Calculated properties

clean (0001) surface of ruthenium in comparison with amorphous Ta2O5 bearing 4.7 OH per square nanometer, initial uptake of (2,4-dimethylpentadienyl)(ethylcyclopentadienyl)ruthenium with no inhibitor, partial pressure of the precursor: 10 Pa
functional: transition-state theory on r2SCAN+rVV10 (no better than guessing on published processes)
remark: this method missed its lab check on sticking probabilities; first steps on ideal surfaces, not a film's selectivity; one patch of a glass that a learned potential made; the limits are for a further step that takes 1 s or no time; the slab has a lower form; this approach missed its lab check on selectivity; uptake on Ru(0001) may be too high; uptake on Ta2O5 may be too low
minimum log10 ratio of the uptake rate on Ru(0001) to that on Ta2O5 at 150 °C: 0.0
minimum log10 ratio of the uptake rate on Ru(0001) to that on Ta2O5 at 250 °C: 5.5
minimum log10 ratio of the uptake rate on Ru(0001) to that on Ta2O5 at 350 °C: 5.3
log10(uptake rate on Ru(0001) / uptake rate on Ta2O5) at 150 °C, upper limit: 8.2
log10(uptake rate on Ru(0001) / uptake rate on Ta2O5) at 250 °C, upper limit: 8.4
log10(uptake rate on Ru(0001) / uptake rate on Ta2O5) at 350 °C, upper limit: 7.2